Simulation summary

At the r2SCAN on r2SCAN+rVV10 geometries level, a surface Ru atom (bonded to H and 9 Ru, and to O of the adsorbate; level with the adsorbate-free surface's top heavy atom) beside intact adsorbed O3 on ruthenium (0001) bearing a complete H adlayer in the fcc positions (surface concentration Γ = 0.99 nm⁻²) (remark: at best metastable, as a reacted form is lower; a bond of the surface opens) shows a Q_Bader of Ru (ground state) of 0.35 e and a Bader charge of Ru with the core hole (hole charge included) of 0.02 e.

At the DFT (r2SCAN) level, a Zn atom (with a share of the trapped electrons; neighbours O at 1.99, 2.00 and 2.07 Å; nearest metal Zn at 2.50 Å; 1.88 Å from the defect) at an O vacancy (charge 0; the missing O was bonded to 1 Ga and 3 Zn; nearest metals Zn at 1.5 Å, Zn at 1.6 Å, Zn at 1.9 Å, Ga at 2.6 Å and Zn at 3.1 Å) in In-Ga-Zn oxide (amorphous, 1:3:6 metal atomic ratio) (remark: such values missed their lab check; a learned potential made the glass; includes a lasting rearrangement of the glass) shows a ⁶⁷Zn quadrupole coupling constant (C_Q) of -15.3 MHz and an electric field gradient asymmetry parameter of 0.82.

According to r2SCAN+rVV10 on rescaled rev-vdW-DF2 geometries, C in place of one Rh atom 3.7 Å below the Rh(100) surface (C relaxes off the site) (remark: the same calculation in rev-vdW-DF2 missed its lab check on pure metals) has a substitutional defect formation energy (μ_C from gaseous CH4 minus 2 H2, μ_Rh from bulk solid Rh) of 3.77 eV.

At the ωB97X-D3(BJ) level, gaseous BHCl2⁻ (doublet, anion of: dichloroborane) shows a harmonic frequency ω_1 (of 6 modes, lowest first) of 238 cm⁻¹, a harmonic frequency ω_2 (of 6 modes, lowest first) of 581 cm⁻¹, a harmonic frequency ω_3 (of 6 modes, lowest first) of 646 cm⁻¹, a harmonic frequency ω_4 (of 6 modes, lowest first) of 733 cm⁻¹, a harmonic frequency ω_5 (of 6 modes, lowest first) of 995 cm⁻¹ and a harmonic frequency ω_6 (of 6 modes, lowest first) of 2530 cm⁻¹.

According to DFT (r2SCAN), a Ga atom (with a share of the trapped electrons; neighbours O at 1.87, 1.89 and 1.96 Å; nearest metal In at 2.71 Å; 1.67 Å from the defect) at an O vacancy (charge 0; the missing O was bonded to 1 In and 2 Ga; nearest metals Ga at 1.7 Å, In at 2.0 Å, Ga at 2.1 Å, Ga at 3.0 Å and Zn at 3.3 Å) in melt-quenched amorphous InGaZnO4 (quench rate 270 K/ps) (remark: such values missed their lab check; a learned potential made the glass) has a quadrupole interaction constant C_Q of the ⁷¹Ga nucleus of 18.4 MHz and an electric field gradient asymmetry parameter of 0.65.

At the ωB97M-V//r2SCAN+rVV10 level, the reaction NH2* + MeSH → SMe* + NH3 (MeSH = methanethiol) on amorphous Si3N4 with 4.3 NH2 and 4.3 NH per nm² (1.16 nm² cell) (remark: r2SCAN+rVV10 missed its lab check on barriers; its edge-sharing tetrahedra may be unusually reactive; one patch of a glass that a learned potential made; the slab has a lower form) shows an activation barrier from the adsorbed state of 1.14 eV and a transition-state level, with the zero of energy at the separated reactants of 0.56 eV.

According to r2SCAN+rVV10, the reaction Si-H* + MoO2Cl2 → Si-Cl* + MoHO2Cl on Si(110), with one H on each top Si atom (1.25 nm² cell) has a Si–Cl bond length of the newly formed bond in the product of 2.09 angstrom.

At the DLPNO-CCSD(T)/CBS//B3LYP-D4 plus ωB97M-V/SMD solvation level, the aqueous reaction HCl + Si(OH)2(SiH3)2 → SiCl(OH)2(SiH3) + SiH4 (undissociated molecules at 1 mol/L in pure water, no explicit solvent) (remark: checked against only a few measurements) shows a G(products) − G(reactants) at 25 °C of -119.1 kJ/mol.